DFT results

We ran DFT (r2SCAN) on NiTi2 (No. 140) and found that its density is 5.817 g/cm³, its mean distance to the nearest neighbour is 2.526 Å, its lattice constant a is 5.998 Å, its lattice constant c is 4.902 Å and its mean distance from the Ti site to its 15 nearest neighbours is 2.930 Å. We ran DFT (r2SCAN) on IrSb2 (Fm-3m) and found that its density is 10.76 g/cm³, its mean distance to the nearest neighbour is 2.795 Å, its lattice constant a is 6.456 Å and its mean distance from the Sb site to its 4 nearest neighbours is 2.795 Å. As measured, IrSb2 (arsenopyrite, P21/c) has a density of 11.17 g/cm³ (298 K). We ran DFT (PBEsol) on CuSc2Sn (No. 216) and found that its density is 5.849 g/cm³, its mean distance to the nearest neighbour is 2.928 Å, its lattice constant a is 6.761 Å and its mean distance from the Sc site to its 8 nearest neighbours is 2.928 Å. We ran DFT (r2SCAN) on TiRhGa (P63/mmc) and found that its density is 8.419 g/cm³, its mean distance to the nearest neighbour is 2.558 Å, its lattice constant a is 4.377 Å, its lattice constant c is 5.242 Å and its mean distance from the Ga site to its 11 nearest neighbours is 2.719 Å. When CdPbSe3Sn (No. 156) is calculated with DFT (r2SCAN), the density is 7.044 g/cm³, the mean distance to the nearest neighbour is 2.948 Å, the lattice constant a is 4.224 Å, the lattice constant c is 10.30 Å and the mean distance from the Se site to its 6 nearest neighbours is 2.985 Å. We ran DFT (r2SCAN) on LuO8Si2Ta (No. 82) and found that its density is 7.661 g/cm³, its mean distance to the nearest neighbour is 1.729 Å, its lattice constant a is 4.712 Å, its lattice constant c is 10.54 Å and its mean distance from the Lu site to its 8 nearest neighbours is 2.275 Å. When ordered Mg0.5Cd0.25Zn0.25Te (No. 8) is calculated with hybrid DFT (HSE06), the density is 4.642 g/cm³, the mean distance to the nearest neighbour is 2.738 Å, the lattice constant a is 16.79 Å, the lattice constant b is 4.524 Å, the lattice constant c is 7.846 Å and the β of the conventional cell is 117.8 °. We ran hybrid DFT (HSE06) on RbO3Cl (P21/m) and found that its density is 2.776 g/cm³, its mean distance to the nearest neighbour is 1.775 Å, its lattice constant a is 4.915 Å, its lattice constant b is 5.830 Å, its lattice constant c is 7.479 Å and its β of the conventional cell is 109.5 °. In experiments on RbO3Cl (R3m), the density is 3.19 g/cm³ (298 K). We ran DFT (r2SCAN) on AgCuInSe4Tl (No. 82) and found that its density is 6.243 g/cm³, its mean distance to the nearest neighbour is 2.501 Å, its lattice constant a is 6.031 Å, its lattice constant c is 11.80 Å, its mean distance from In to its 4 nearest neighbours is 2.624 Å and its mean distance from Tl to its 4 nearest neighbours is 2.718 Å. When B2PbS2Se2 (No. 5) is calculated with DFT (r2SCAN), the density is 5.127 g/cm³, the mean distance to the nearest neighbour is 2.139 Å, the lattice constant a is 8.956 Å, the lattice constant b is 7.424 Å, the lattice constant c is 5.331 Å and the β of the conventional cell is 124.5 °. We ran DFT (PBEsol) on MnPbSc (No. 194) and found that its density is 8.885 g/cm³, its mean distance to the nearest neighbour is 2.811 Å, its lattice constant a is 4.668 Å, its lattice constant c is 6.084 Å, its mean distance from Sc to its 11 nearest neighbours is 3.085 Å and its mean distance from Mn to its 11 nearest neighbours is 2.976 Å. When As2B4InP3 (No. 44) is calculated with hybrid DFT (HSE06), the density is 4.549 g/cm³, the mean distance to the nearest neighbour is 2.042 Å, the lattice constant a is 3.407 Å, the lattice constant b is 17.34 Å, the lattice constant c is 4.951 Å and the mean distance from the B site to its 4 nearest neighbours is 2.054 Å.